Li10N3Cl (space group P-6m2) by r2SCAN shifted to the HSE06 gap -> theoretical absorption onset relative to the band gap 0.48 eV, direct absorption edge (α = 10 μm⁻¹) 3.36 eV, direct absorption coefficient at 589 nm 0.00 per μm, maximum theoretical PV efficiency for a 0.5-micrometer-thick absorber (direct absorption only) 4.0 %
Mn3O2F4 (space group No. 12) by r2SCAN+U -> valence-band separation E_v1 − E_v2 within the VBM spin channel 0.22 eV
La3VO6 (space group Cmc21) by r2SCAN+U -> number of 5d electrons per lanthanum atom in filled states 1.1, centre of gravity of the occupied La 5d states with respect to the top of the valence band -4.41 eV, number of 4f electrons per lanthanum atom in filled states 0.2, centre of gravity of the occupied La 4f states with respect to the top of the valence band -3.51 eV, number of 3d electrons per vanadium atom in filled states 3.2, centre of gravity of the occupied V 3d states with respect to the top of the valence band -2.54 eV
BaSrRhCu (space group No. 160) by r2SCAN+rVV10 -> 400–700 nm absorption cross section per volume of a sphere in water in the small-particle limit 23 μm²/μm³, 700–1350 nm absorption cross section per volume of a sphere in water in the small-particle limit 9.8 μm²/μm³
Ba4PdTaO8 (space group No. 65) by DFT-HSE06 -> theoretical min. direct gap 2.56 eV
tetragonal lithium manganese(III) oxide (space group No. 141) by r2SCAN+U shifted to the HSE06 gap -> refractive index at 589 nm (E ⊥ c) 2.20, n (E ∥ c, λ = 589 nm) 1.88
KMo(BO3)2 (space group No. 148) by r2SCAN+U -> electron density-of-states effective mass 3.4 m_0, CB effective density of states at room temperature 1.6e+20 cm^-3, energy of the next same-spin conduction band above the lowest conduction band 0.13 eV, hole mass 3.3 m_0, hole density-of-states effective mass 4.9 m_0, effective density of states in the valence band at room temperature 2.7e+20 cm^-3
La8RuRh2Ir (space group P2/m) by DFT-r2SCAN -> Fermi-level DOS including spin-orbit effects 0.78 per eV per atom, E_coh (SOC) 5.02 eV atom⁻¹